{"compound": "Ca3S2Te", "space_group": "P-3m1, #164", "method": "r²SCAN", "ΔEf [eV atom⁻¹]": -2.23}
{"compound": "BeCu2SiS3Se", "space_group": "Cm, #8", "method": "WC", "remark": "doubtful: it includes the strain energy of another functional's geometry", "ΔEf [eV atom⁻¹]": -0.57}